Computed values

r2SCAN meta-GGA run on La2PdZn4Si3 (space group #115) finished: number of 3d electrons per zinc atom in filled states = 9.9, occupied Zn 3d band centre relative to EF = -7.79 eV, number of 3p electrons per silicon atom in filled states = 3.5, occupied Si 3p band centre relative to EF = -3.13 eV
r2SCAN meta-GGA run on KF2 (space group #5) finished: number of 3p electrons per potassium atom in filled states = 6.0, normalized first moment of the occupied K 3p projected density of states about the VBM = -9.21 eV, number of 2p electrons per fluorine atom in filled states = 5.4, normalized first moment of the occupied F 2p projected density of states about the VBM = -1.02 eV
r2SCAN meta-GGA run on Mg16CuAl12 (space group #8) finished: number of 3d electrons per copper atom in filled states = 9.8, occupied Cu 3d band centre relative to EF = -3.48 eV, number of 3p electrons per aluminum atom in filled states = 3.0, occupied Al 3p band centre relative to EF = -3.26 eV
r2SCAN meta-GGA run on MgAgAl3 (space group #2) finished: number of 4d electrons per silver atom in filled states = 9.7, occupied Ag 4d band centre relative to EF = -6.25 eV, number of 3p electrons per aluminum atom in filled states = 2.4, occupied Al 3p band centre relative to EF = -3.90 eV
r2SCAN meta-GGA run on Bi4Mg(P2O7)4 (space group P1) finished: number of 6s electrons per bismuth atom in filled states = 1.7, normalized first moment of the occupied Bi 6s projected density of states about the VBM = -8.15 eV, number of 6p electrons per bismuth atom in filled states = 1.2, normalized first moment of the occupied Bi 6p projected density of states about the VBM = -5.19 eV, number of 3p electrons per phosphorus atom in filled states = 1.1, normalized first moment of the occupied P 3p projected density of states about the VBM = -5.75 eV
r2SCAN meta-GGA run on Ba8RhAu2In (space group #10) finished: number of 5p electrons per barium atom in filled states = 6.0, occupied Ba 5p band centre relative to EF = -14.46 eV, number of 4d electrons per rhodium atom in filled states = 9.1, occupied Rh 4d band centre relative to EF = -1.89 eV, number of 5d electrons per gold atom in filled states = 9.9, occupied Au 5d band centre relative to EF = -4.84 eV
r2SCAN meta-GGA run on CdSnF6 (space group R-3) finished: number of 4d electrons per cadmium atom in filled states = 9.9, normalized first moment of the occupied Cd 4d projected density of states about the VBM = -4.03 eV, number of 5s electrons per tin atom in filled states = 0.5, normalized first moment of the occupied Sn 5s projected density of states about the VBM = -5.44 eV, number of 5p electrons per tin atom in filled states = 0.6, normalized first moment of the occupied Sn 5p projected density of states about the VBM = -2.75 eV
r²SCAN+rVV10 run on Cs2USb2S6 (space group C2/m) finished: number of 5p electrons per cesium atom in filled states = 6.0, normalized first moment of the occupied Cs 5p projected density of states about the VBM = -7.75 eV, number of 6d electrons per uranium atom in filled states = 2.9, number of 5f electrons per uranium atom in filled states = 2.8, normalized first moment of the occupied U 5f projected density of states about the VBM = -1.34 eV, number of 5s electrons per antimony atom in filled states = 1.8
r2SCAN meta-GGA run on K5TlMo4O16 (space group #10) finished: number of 4d electrons per molybdenum atom in filled states = 3.5, normalized first moment of the occupied Mo 4d projected density of states about the VBM = -3.35 eV, number of 2p electrons per oxygen atom in filled states = 4.8, normalized first moment of the occupied O 2p projected density of states about the VBM = -1.70 eV
r²SCAN+U+rVV10 run on francisite-type BiCu3O2(SeO3)2Br finished: number of 4p electrons per selenium atom in filled states = 2.1, normalized first moment of the occupied Se 4p projected density of states about the VBM = -5.67 eV, number of 4p electrons per bromine atom in filled states = 5.7, normalized first moment of the occupied Br 4p projected density of states about the VBM = -0.76 eV, number of 2p electrons per oxygen atom in filled states = 4.9, normalized first moment of the occupied O 2p projected density of states about the VBM = -3.71 eV
r²SCAN+U run on InGaVF6 (space group #149) finished: number of 5s electrons per indium atom in filled states = 1.9, normalized first moment of the occupied In 5s projected density of states about the VBM = -2.71 eV, number of 5p electrons per indium atom in filled states = 0.3, normalized first moment of the occupied In 5p projected density of states about the VBM = -6.33 eV, number of 4s electrons per gallium atom in filled states = 0.4, normalized first moment of the occupied Ga 4s projected density of states about the VBM = -9.38 eV
r²SCAN+rVV10 run on Sn3O2F2 (space group #62) finished: number of 2p electrons per fluorine atom in filled states = 5.6, normalized first moment of the occupied F 2p projected density of states about the VBM = -4.31 eV
r2SCAN meta-GGA run on Y4SbS2 (space group Cmcm) finished: number of 4d electrons per yttrium atom in filled states = 2.2, occupied Y 4d band centre relative to EF = -2.68 eV, number of 5s electrons per antimony atom in filled states = 1.5, occupied Sb 5s band centre relative to EF = -9.93 eV, number of 5p electrons per antimony atom in filled states = 3.8, occupied Sb 5p band centre relative to EF = -3.13 eV
r2SCAN meta-GGA run on PmSmO2Cl2 (space group #99) finished: number of 5d electrons per promethium atom in filled states = 1.3, normalized first moment of the occupied Pm 5d projected density of states about the VBM = -2.06 eV, number of 5d electrons per samarium atom in filled states = 1.2, normalized first moment of the occupied Sm 5d projected density of states about the VBM = -2.06 eV, number of 2p electrons per oxygen atom in filled states = 4.8, normalized first moment of the occupied O 2p projected density of states about the VBM = -1.24 eV
r2SCAN meta-GGA run on SrCoNiSi2 (space group #119) finished: number of 3d electrons per cobalt atom in filled states = 8.0, occupied Co 3d band centre relative to EF = -2.16 eV, number of 3d electrons per nickel atom in filled states = 8.9, occupied Ni 3d band centre relative to EF = -2.55 eV, number of 3p electrons per silicon atom in filled states = 3.2, occupied Si 3p band centre relative to EF = -3.16 eV
r2SCAN meta-GGA run on Hf3Zr4Fe2 (space group #2) finished: number of 5d electrons per hafnium atom in filled states = 3.1, occupied Hf 5d band centre relative to EF = -1.72 eV, number of 4d electrons per zirconium atom in filled states = 3.1, occupied Zr 4d band centre relative to EF = -1.50 eV, number of 3d electrons per iron atom in filled states = 6.9, occupied Fe 3d band centre relative to EF = -1.91 eV
r2SCAN meta-GGA run on SmCo3P2 (space group #59) finished: number of 5d electrons per samarium atom in filled states = 2.5, occupied Sm 5d band centre relative to EF = -3.25 eV, number of 3d electrons per cobalt atom in filled states = 7.9, occupied Co 3d band centre relative to EF = -2.08 eV, number of 3p electrons per phosphorus atom in filled states = 3.7, occupied P 3p band centre relative to EF = -4.93 eV
r2SCAN meta-GGA run on Ba2Pd6BSb (space group R-3m) finished: number of 5s electrons per antimony atom in filled states = 1.6, occupied Sb 5s band centre relative to EF = -9.89 eV, number of 5p electrons per antimony atom in filled states = 4.0, occupied Sb 5p band centre relative to EF = -3.07 eV
r2SCAN meta-GGA run on BaRhSbO6 (space group #149) finished: number of 5p electrons per antimony atom in filled states = 1.0, normalized first moment of the occupied Sb 5p projected density of states about the VBM = -4.98 eV, number of 2p electrons per oxygen atom in filled states = 5.0, normalized first moment of the occupied O 2p projected density of states about the VBM = -3.03 eV
r2SCAN meta-GGA run on Mg3Pd7As4 (space group #12) finished: number of 4d electrons per palladium atom in filled states = 9.3, occupied Pd 4d band centre relative to EF = -3.37 eV, number of 4s electrons per arsenic atom in filled states = 1.7, occupied As 4s band centre relative to EF = -11.56 eV, number of 4p electrons per arsenic atom in filled states = 3.7, occupied As 4p band centre relative to EF = -4.10 eV
r2SCAN meta-GGA run on BaSr3Np2N6 (space group C2/m) finished: number of 2p electrons per nitrogen atom in filled states = 4.2, normalized first moment of the occupied N 2p projected density of states about the VBM = -2.31 eV
r2SCAN meta-GGA run on AuSn (space group #62) finished: number of 5d electrons per gold atom in filled states = 9.6, occupied Au 5d band centre relative to EF = -4.96 eV, number of 5s electrons per tin atom in filled states = 1.7, occupied Sn 5s band centre relative to EF = -6.97 eV, number of 5p electrons per tin atom in filled states = 2.5, occupied Sn 5p band centre relative to EF = -3.61 eV
r2SCAN meta-GGA run on Ba2Pt4GeAs3 (space group #115) finished: number of 4p electrons per germanium atom in filled states = 2.9, occupied Ge 4p band centre relative to EF = -3.40 eV, number of 4s electrons per arsenic atom in filled states = 1.7, occupied As 4s band centre relative to EF = -11.55 eV, number of 4p electrons per arsenic atom in filled states = 3.7, occupied As 4p band centre relative to EF = -4.05 eV
r²SCAN+rVV10 run on C12H10Br6CuN2O2 (space group #14) finished: number of 2p electrons per nitrogen atom in filled states = 4.3, normalized first moment of the occupied N 2p projected density of states about the VBM = -6.65 eV, number of 1s electrons per hydrogen atom in filled states = 0.5, normalized first moment of the occupied H 1s projected density of states about the VBM = -7.27 eV, number of 3d electrons per copper atom in filled states = 9.3, normalized first moment of the occupied Cu 3d projected density of states about the VBM = -2.55 eV